First-principles data

Task: estimate the PBEsol ΔSCF on r²SCAN+rVV10 geometries result for a surface Ga atom (bonded to H and 3 N; 0.1 Å above the adsorbate-free surface's top heavy atom) beside reacted GeH4 (split into GeH3 (on N) and H (on Ga)) on bare GaN (101̄0) substrate (adsorbate coverage of 1.01 per nm²) (remark: its lab check passed, but had no case like this; other products may be lower).
Answer: core-level Ga 2p3/2 binding-energy shift (relative to the substrate's own line) 0.34 eV

Task: estimate the r²SCAN+rVV10 result for a gain peak (mostly the antisymmetric deformation of CH3 bonded to N; the higher in wavenumber of 2 such) in the infrared difference spectrum (after less before, reacting groups only, field normal to the surface, 20 cm-1 line width) of the step S-H* + Hf(NMe2)4 → S-Hf(NMe2)3* + HNMe2 on Ge(100)-2×1 saturated with one SH and one H per dimer (SH groups aligned on one side of the row) (1.3 nm² surface cell) (remark: the product may have lower forms).
Answer: harmonic wavenumber 1486 cm-1

Q: What does PBE0-D3(BJ) on r²SCAN+rVV10 geometries give for the reaction Al-O + H2O → Al-OH + H-O of one molecule with one Al-O bond in amorphous-phase LaAlO₃ (at one 1.76 Å bond picked for a low transition state and for a low product, with the attacked Al bonded to 4 O, and the leaving O to 2 Al and 1 La at angles of 95° and 121° to the bond) (remark: a learned potential made the glass)?
A: The calculated gap of the cell at Γ (before the molecule comes) is 6.00 eV and the calculated gap of the cell at Γ (with the molecule beside it, before it reacts) is 6.05 eV.

Q: What does LC-ωPBE-D3(BJ)/SMD//B3LYP-D4 give for the aqueous reaction HF + SiF3(Ge(GeH3)3) → SiF4 + GeH(GeH3)3 (undissociated molecules at 1 mol/L in pure water, no explicit solvent) (remark: checked against only a few measurements; the continuum hydrates HF too weakly)?
A: The Gibbs energy of reaction at 25 °C is -87.4 kJ/mol.

Q: What does ωB97M-V//ωB97X-D3(BJ) give for the gas-phase silylation Cu(acac)2 + SiH2Cl2 → Cu(SiHCl2)(acac) + Hacac (Hacac: acetylacetone (enol), acac: acetylacetonate) (remark: not checked against measurements)?
A: The reaction enthalpy at 298 K is 112.6 kJ/mol, the Gibbs energy of reaction at 100 °C and 1 bar is 97.4 kJ/mol, the Gibbs energy of reaction at 200 °C and 1 bar is 93.7 kJ/mol, the Gibbs energy of reaction at 300 °C and 1 bar is 90.1 kJ/mol and the Gibbs energy of reaction at 400 °C and 1 bar is 86.6 kJ/mol.

Task: estimate the DFT-HSE06 result for hafnium substituting for aluminum next to silicon substituting for aluminum (HfAl–SiAl) in theta-Al₂O₃ (charge +1, spin 1/2, on the Al site with 4 O at a mean 1.77 Å and the Al site with 6 O at a mean 1.93 Å, about Cs symmetry, nucleus: O with 1 Si at 1.63 Å and 2 Al at 1.97 Å, 3.4 Å from the atom with the most spin) (remark: this charge is never the stable one).
Answer: principal ¹⁷O hyperfine value (smallest in size) -25.0 MHz, principal ¹⁷O hyperfine value (middle in size) -25.1 MHz, principal ¹⁷O hyperfine value (largest in size) -31.5 MHz and core-polarization part of the isotropic ¹⁷O hyperfine coupling 1.08 MHz

Q: What does transition-state theory on r²SCAN+rVV10 give for the reaction O-H* + SiMe2Cl2 → O-SiMe2Cl* + HCl (first ligand exchange) on α-cristobalite SiO2(101) with 4.9 single silanols per nm² (1.63 nm² cell) (remark: this method missed its lab check on barriers)?
A: The log10 of the rate of crossing the barrier in s⁻¹ (from the gas at 1 Torr, per free site, 100 °C) is -5.6, the log10 of the rate of crossing the barrier in s⁻¹ (from the gas at 1 Torr, per free site, 200 °C) is -4.4, the log10 of the rate of crossing the barrier in s⁻¹ (from the gas at 1 Torr, per free site, 300 °C) is -3.6, the log10 of the rate of crossing the barrier in s⁻¹ (from the gas at 1 Torr, per free site, 400 °C) is -3.0, the log10 of the rate constant of crossing the barrier in s⁻¹ (from the adsorbed state, 100 °C) is 0.2 and the log10 of the rate constant of crossing the barrier in s⁻¹ (from the adsorbed state, 200 °C) is 2.7.

Q: What does DFT-r2SCAN give for an O atom (bonded to 4 Zn; 3.41 Å from the defect) at an O vacancy (charge 0; the missing O was bonded to 4 Zn; nearest metals Zn at 1.5 Å, Zn at 1.7 Å, Zn at 2.4 Å, Zn at 2.9 Å and Zn at 3.0 Å) in Ga-Zn-O in the amorphous phase (Ga:Zn at. ratio 1:5) (remark: such values missed their lab check; a learned potential made the glass; includes a lasting rearrangement of the glass)?
A: The quadrupole coupling C_Q of ¹⁷O is 2.28 MHz and the field-gradient asymmetry η is 0.56.

Task: estimate the HSE06 on r²SCAN geometries result for S on Si's site at the 90° Shockley partial in Si (space group Fd-3m) (Burgers vector 1/6⟨112⟩, line along ⟨110⟩, glide plane (111), core structure: glide set, with the double-period reconstruction, one defect per 15.4 Å of line) (remark: not checked against measurements).
Answer: most stable charge state (at the core, Fermi level at mid-gap) 0.00 e, most stable charge state (in the bulk, Fermi level at mid-gap) 1 e, transition level above the bulk valence band (+2/0, at the core) 0.14 eV, transition level above the bulk valence band (+2/+1, in the bulk) 0.55 eV and transition level above the bulk valence band (+1/0, in the bulk) 0.92 eV

Q: What does HSE06 ΔSCF give for an O atom (bonded to 2 Si at 1.64 to 1.66 Å and 1 Hf at 2.64 Å; 3.7 Å from the defect's centre; 1.1 Å into the amorphous SiO2 from the interface) at an O vacancy with added 2 H (charge 0; 0.3 Å into the amorphous SiO2 from the interface) in a stack of monoclinic HfO₂(001)/amorphous SiO₂ stack (remark: atoms' shifts narrowly missed their lab check; one small model of the interface; atoms move off their sites; includes this model's interface dipole)?
A: The core-level O 1s binding-energy shift (relative to the mean line inside the monoclinic HfO2 without the defect) is 1.99 eV.

Q: What does r²SCAN ΔSCF on r²SCAN+rVV10 geometries give for a Si atom (bonded to 3 H and Si) of intact adsorbed Si2H6 on clean monoclinic ZrO₂(1̄11) slab (adsorbate coverage of 0.75 per nm²) (remark: its lab check passed, but had no case like this; at best metastable, as a reacted form is lower)?
A: The core-level Si 2p3/2 binding energy (from the vacuum level of the adsorbate-free surface, calibrated to one measured line) is 104.68 eV.

Q: What does ωB97M-V/SMD//B3LYP-D4 give for the cleavage of the In–As bond by aqueous OH⁻ in the In(OH)₂(H₂O)-AsH₂ cluster model of InAs (reactants plus 4 explicit H2O, etchant conc. 1 M, hydrolysis route) (remark: this method missed its lab check; the metal has fewer neighbors than in many solids, so may react far more easily than its film; the metal may hold too few waters; ωB97M-V's barriers on metals are below measured ones)?
A: The gas-phase electronic part of the Gibbs energy barrier at 25 °C is 93.1 kJ/mol, the continuum solvation part of the Gibbs energy barrier at 25 °C is 25.2 kJ/mol, the zero-point part of the Gibbs energy barrier at 25 °C is -13.2 kJ/mol, the thermal enthalpy part of the Gibbs energy barrier at 25 °C is -1.9 kJ/mol and the entropic (-TΔS) part of the Gibbs energy barrier at 25 °C is 5.9 kJ/mol.

Task: estimate the DFT-r2SCAN result for a Zn atom (bonded to 5 O; to 4 O without the defect; 2.74 Å from the defect) at interstitial H (charge -1; as H on metal; nearest metals Zn at 1.8 Å, Ga at 1.8 Å, Zn at 2.2 Å, Zn at 2.5 Å and Zn at 2.7 Å) in amorphous In-Ga-Zn oxide (In:Ga:Zn = 1:1:4) (remark: not checked against measurements; a learned potential made the glass; usually not the lowest form at this charge; without the cell's charged background, about 0.2 eV higher per unit of positive charge; with the core hole its sign may differ).
Answer: initial-state Zn 1s binding-energy shift (relative to its element's mean in the defect-free film) -0.32 eV and initial-state Zn 1s binding-energy shift (relative to the same atom without the defect) -0.07 eV

Q: What does PBE0-D3(BJ)/SMD//B3LYP-D4 give for the aqueous cleavage of the Si-N bond of Si(NH2)F2-NHSiH3 (a cluster model of silicon nitride) by H2F3⁻ (3 further explicit waters, etchant at 1 mol/L, an alternative to the lowest path found, associative path) (remark: this method missed its lab check; rough, as a constrained structure stands in for a saddle; ωB97M-V's Si-N barriers are far below those from measured etch rates)?
A: The Gibbs energy barrier at 25 °C (largest rise from the reactants or any minimum reached first) is 47.4 kJ/mol.

Task: estimate the binary-encounter-Bethe (BEB) theory on G0W0 levels//ωB97X-D3(BJ) result for gaseous SbMe2(NCO) (name: (isocyanato)dimethylantimony) (remark: not checked against measurements).
Answer: total electron-impact ionization cross section at 70 eV 15.5 Å², total electron-impact ionization cross section at 100 eV 15.0 Å², total electron-impact ionization cross section at 200 eV 11.9 Å², total electron-impact ionization cross section at 500 eV 6.97 Å² and total electron-impact ionization cross section at 1000 eV 4.22 Å²

Q: What does r²SCAN+rVV10//rev-vdW-DF2 give for the reaction Sc(Me-amd)3* → Sc(Me-amd)2* + Me-amd* on Al/Sc-terminated Al3Sc(111) precovered with 2.0 Me-amd per nm² (2.03 nm² cell, Me-amd: N,N'-dimethylacetamidinate) (remark: the same calculation in rev-vdW-DF2 missed its lab check on clean surfaces' barriers; the layer rearranges into a higher form than its reference, and a lower one may exist; any barrier to entering the layer is left out)?
A: The energy of the transition state relative to the gas-phase reactant is 0.32 eV.

Q: What does DFT-r2SCAN give for an O atom (bonded to 3 Ga; 3.12 Å from the defect) at an O vacancy (charge +2; the missing O was bonded to 2 Ga and 2 Zn; nearest metals Ga at 1.7 Å, Zn at 2.1 Å, Ga at 2.5 Å, Zn at 2.7 Å and Ga at 3.1 Å) in low-density amorphous InGaZnO₄ (4.75 g/cm³) (remark: such values missed their lab check; a learned potential made the glass; includes a lasting rearrangement of the glass)?
A: The quadrupole coupling C_Q of ¹⁷O is 4.58 MHz and the field-gradient asymmetry η is 0.30.

Q: What does r²SCAN on HSE06 geometries give for chromium substituting for titanium (CrTi) in anatase TiO₂ (charge 0, spin 1, about C2v symmetry, nucleus: O with 2 Ti at 1.90 to 1.96 Å and 1 Cr at 1.95 Å, 1.95 Å from the atom with the most spin, mean of 2 alike) (remark: in a test radical the isotropic part was over 25% off the all-electron value)?
A: The isotropic ¹⁷O hyperfine coupling a is -0.82 MHz and the axial ¹⁷O hyperfine coupling b (A∥ = a + 2b) is 1.21 MHz.

Task: estimate the DFT-HSE06 result for B on Si's site next to C on Si's site in β-Si3N4 (space group P63/m) (net spin 1 μB at charge -2 and 0 μB at charge -3) (remark: the pair isn't bound at some charges).
Answer: transition level above valence band (-2/-3) 4.77 eV and transition level below conduction band (-2/-3) 0.99 eV

Task: estimate the harmonic transition-state theory on RPBE//rev-vdW-DF2 result for the reaction SiH3CH3* → CH3* + SiH3* on Si-terminated tetragonal MoSi2(112) precovered with 3.6 (Cp) per nm² (supercell area of 1.65 nm²) (remark: the barrier may be too high, as the path starts above the reactants' lowest state; the layer rearranges into a higher form than its reference, and a lower one may exist; the search may have missed a lower arrangement of the layer; the reactant is unbound in this method, so this means little).
Answer: log10 of the forward rate constant in s⁻¹ (200 °C) -21.6, log10 of the forward rate constant in s⁻¹ (300 °C) -15.9 and log10 of the forward rate constant in s⁻¹ (400 °C) -11.9

Task: estimate the PBEsol on HSE06 geometries result for fluorine substituting for oxygen next to scandium substituting for magnesium (FO–ScMg) in MgO (space group Fm3̄m) (charge 0, spin 1, about Cs symmetry, nucleus: O with 6 Mg at 2.10 to 2.13 Å, 4.56 Å from the atom with the most spin, mean of 2 alike) (remark: the ground state is unsure; not a gapped ground state in this method).
Answer: isotropic ¹⁷O hyperfine coupling a -15.7 MHz, axial ¹⁷O hyperfine coupling b (A∥ = a + 2b) -0.48 MHz, quadrupole coupling eQVzz/h of ¹⁷O 0.39 MHz and net spin on the atom (in its Voronoi cell) 0.011 electrons

Q: What does r²SCAN on HSE06 geometries give for silicon substituting for hafnium next to titanium substituting for hafnium (SiHf–TiHf) in HfO₂ (space group Pca2₁) (charge +1, spin 1/2, about C1 symmetry, nucleus: Hf with 7 O at 2.00 to 2.47 Å, 2.47 Å from the atom with the most spin) (remark: a lower, rearranged state exists; the electron may be partly the host's own; the isotropic part lacks core polarization)?
A: The isotropic ¹⁷⁷Hf hyperfine coupling a is -5.08 MHz and the axial ¹⁷⁷Hf hyperfine coupling b (A∥ = a + 2b) is -0.08 MHz.

Q: What does HSE06 on r²SCAN geometries give for an In atom (bonded to 6 O at 2.13 to 2.32 Å) in In-Ga-O in the amorphous phase (In:Ga at. ratio 2:1) (quenched sample no. 6, free of defects) (remark: such values missed their lab check, which had only other elements; a learned potential made the glass)?
A: The quadrupole coupling C_Q of ¹¹⁵In is -176 MHz.

Task: estimate the harmonic transition-state theory on optB88-vdW//rev-vdW-DF2 result for the reaction SiCH3* → CH3* + Si* on Si/Ti-terminated Ti5Si3(0001) (remark: the same calculation in rev-vdW-DF2 missed its lab check on barriers; the program warned about an electronic state; the barrier may be too low, as DFT didn't follow the whole path).
Answer: log10 of the forward rate constant in s⁻¹ (200 °C) 2.8, log10 of the forward rate constant in s⁻¹ (300 °C) 4.7, log10 of the forward rate constant in s⁻¹ (400 °C) 6.0 and log10 of the backward rate constant in s⁻¹ (300 °C, per site at unit coverages) 0.2

Task: estimate the transition-state theory on PBEsol with r²SCAN+rVV10's prefactor result for an isolated Ti atom adsorbed on 1L-MoS₂ at +3% biaxial strain (remark: the same calculation in r2SCAN+rVV10 missed its lab check on barriers; assumes that the spin changes freely along the path; functionals disagree on its spin).
Answer: rate per path of hopping in the easiest direction (25 °C) 0.0039 s⁻¹, rate per path of hopping in the easiest direction (100 °C) 4.2 s⁻¹, rate per path of hopping in the easiest direction (250 °C) 12000 s⁻¹ and rate per path of hopping in the easiest direction (400 °C) 960000 s⁻¹

Task: estimate the PBEsol on r²SCAN geometries result for dissolved Cd in HfN (space group Fm3̄m) (rich limits from the elemental reference phases or the onset of spontaneous vacancy formation, neglecting secondary compound phases) (remark: not checked against measurements).
Answer: equilibrium activation energy of diffusion as an interstitial, from its most stable site (Hf-rich) 10.55 eV and equilibrium activation energy of diffusion as an interstitial, from its most stable site (N-rich) 12.45 eV

Task: estimate the harmonic transition-state theory on RPBE//rev-vdW-DF2 result for the elementary step HCHO* → CH₂* + O* on the Ir(111) surface precovered by 2.5 Me-amd nm⁻² (1.61 nm² cell, Me-amd: N,N'-dimethylacetamidinate).
Answer: log10 of the forward rate constant in s⁻¹ (200 °C) 1.7, log10 of the forward rate constant in s⁻¹ (300 °C) 3.6, log10 of the forward rate constant in s⁻¹ (400 °C) 5.1 and log10 of the backward rate constant in s⁻¹ (300 °C, per site at unit coverages) 3.2

Task: estimate the one-shot HSE06 on r²SCAN+rVV10 orbitals and geometries result for a free-standing rutile (P42/mnm) GeO₂(110) slab with 6 cation layers (2x1 cell, bare film, Sc-doped at 2 Ge sites with 1 O vacancy, cell area 36 Å², dopants in the 2nd cation layer) (remark: the same calculation in r2SCAN+rVV10 missed its lab check).
Answer: segregation energy from the film's middle (negative if favorable) -0.277 eV per Sc

Task: estimate the RPBE//r²SCAN+rVV10 result for the reaction 1/2 Br2(g) → Br(surface) on Br/Rh(111) with 8.0 Br atoms nm⁻² adsorbed on the originally clean surface (0.75 nm² supercell) (remark: r2SCAN+rVV10 missed its lab check; r2SCAN+rVV10's magnetism here may be an artefact).
Answer: mean reaction energy (from zero up to this coverage) -0.98 eV and mean reaction energy (from 5.4 per nm² up to this coverage) 0.04 eV

Q: What does rev-vdW-DF2 on r²SCAN+rVV10 geometries give for Nb adatom on a free-standing 1H-WSe₂ monolayer with two neighbouring V_Se2 column vacancies, top and bottom Se missing in each (remark: the same calculation in r2SCAN+rVV10 missed its lab check)?
A: The binding energy (at its deepest site, against the free atom, positive if bound) is 6.46 eV, the energy relative to the free atom (at the transition state for passing through) is -5.19 eV, the energy relative to an adatom on the pristine sheet (at its deepest site) is -4.48 eV and the energy relative to an adatom on the pristine sheet (at the transition state for passing through) is -3.21 eV.

Task: estimate the PBEsol on HSE06 geometries result for gallium substituting for silicon next to gallium substituting for silicon (GaSi–GaSi) in 4H-SiC (4H, charge -1, S = 1/2, two hexagonal Si sites, approx. Cs symmetry).
Answer: net spin on all the C atoms 0.88 electrons, net spin on all the Ga atoms 0.05 electrons and net spin on all the Si atoms 0.07 electrons

Q: What does harmonic transition-state theory on RPBE//rev-vdW-DF2 give for the reaction Al(hfac)(CH3)2* → Al(hfac)(CH3)* + CH3* on Al/Cu-terminated θ-CuAl2(101) (hfac: hexafluoroacetylacetonate) (remark: the barrier may be far too high, as the top wasn't joined to the reactant; no saddle, as the path falls straight to the products; the reactant is unbound in this method, so this means little)?
A: The log10 of the forward rate constant in s⁻¹ (200 °C) is 3.2, the log10 of the forward rate constant in s⁻¹ (300 °C) is 4.8 and the log10 of the forward rate constant in s⁻¹ (400 °C) is 5.9.